| Crystal | Method | Remark | Calculated insulator gap [eV] |
|---|---|---|---|
| Si/a-Sc₀.₆Ti₀.₄O₁.₇ interface | dielectric-dependent PBE0 | a learned potential made the glass; this method failed its lab check | 5.233 |
| GaN/a-Ge₀.₆Mg₀.₄O₁.₃₇N₀.₁₅ interface | dielectric-dependent PBE0 | a learned potential made the glass | 5.498 |
| InAlAs₂/a-Y₀.₈Ti₀.₂O₁.₆ interface | dielectric-dependent PBE0 | a learned potential made the glass; this method failed its lab check | 5.508 |
| 4H-SiC/a-Al₀.₇Si₀.₃O₁.₆₅ interface | dielectric-dependent PBE0 | a learned potential made the glass | 7.865 |
| amorphous P0.7Sc0.3O2.2 on GaN | dielectric-dependent PBE0 | a learned potential made the glass | 9.079 |
| GaAs/a-Ti₀.₇Nb₀.₃O₂.₁₅ interface | dielectric-dependent PBE0 | a learned potential made the glass; this method failed its lab check | 5.046 |
| amorphous Sn0.6Si0.4O2 on GaN | dielectric-dependent PBE0 | a learned potential made the glass | 4.785 |
| GaN/a-Y₀.₇Ti₀.₃O₁.₆₅ interface | dielectric-dependent PBE0 | a learned potential made the glass | 5.524 |
| amorphous Hf2Lu2O7 on 4H-SiC | dielectric-dependent PBE0 | a learned potential made the glass | 6.029 |
| 4H-SiC/a-Ti₀.₈La₀.₂O₁.₁₆N₀.₅ interface | dielectric-dependent PBE0 | a learned potential made the glass | 3.378 |
| 4H-SiC/a-Ti₀.₇Sm₀.₃O₁.₈₅ interface | dielectric-dependent PBE0 | a learned potential made the glass; 4f levels left out | 4.801 |
| 1L MoS₂/a-La₀.₆Lu₀.₄O₁.₅ interface | dielectric-dependent PBE0 | a learned potential made the glass; this method failed its lab check | 5.245 |